Pmc21 AlGaN2 (010) [wurtzite (10-10)] on a P2/c ScNbO4 (010) substrate
functional: r2SCAN+rVV10 with HSE06 band edges
barrier height for holes going from AlGaN2 to ScNbO4: 1.70 eV
barrier height for electrons going from ScNbO4 to AlGaN2: 0.953 eV

Pbca PdS2(001) on Pnma Sr2Ge(001)
functional: r2SCAN+rVV10 with HSE06 band edges
barrier height for holes going from PdS2 to Sr2Ge: -0.338 eV
barrier height for electrons going from Sr2Ge to PdS2: -0.215 eV

I4/mmm Ca4Sb2O (001) on a R-3c AlF3 (10-14) substrate
functional: r2SCAN+rVV10 with HSE06 band edges
barrier height for holes going from Ca4Sb2O to AlF3: 7.22 eV
barrier height for electrons going from AlF3 to Ca4Sb2O: -2.16 eV

hexagonal Y4GeN3 [No. 194]
functional: r2SCAN
heat of formation: -1.6 eV/atom

film of P-31m InSiTe3 (0001) on R-3m RbLuS2 (0001)
functional: r2SCAN+rVV10
work of separation per unit area: 0.306 J/m2
shortest interatomic distance across the interface: 3.80 Å
interface dipole Δ: 2.89 eV

In0.9375Al0.0625As0.875Sb0.125/In0.3125Al0.375Ga0.3125As0.6875Sb0.3125 on GaSb(001)
functional: HSE06+SOC
barrier height for holes going from In0.9375Al0.0625As0.875Sb0.125 to In0.3125Al0.375Ga0.3125As0.6875Sb0.3125: -0.0899 eV
computed band gap Eg of In0.9375Al0.0625As0.875Sb0.125: 0.250 eV

P-6m2 WN (0001) contact on R-3m Ba3P2O8 (0001)
functional: r2SCAN+rVV10 with HSE06 band edges
remark: this method failed a lab check: a barrier's change between two metals on one substrate
electron barrier height: 6.15 eV
hole barrier height: 0.912 eV

Fmmm Cs2P3 (001) on a P63/mmc MoSe2 (0001) substrate, coincidence cell 2
functional: r2SCAN+rVV10 with HSE06 band edges
barrier height for holes going from Cs2P3 to MoSe2: 1.04 eV
barrier height for electrons going from MoSe2 to Cs2P3: 1.03 eV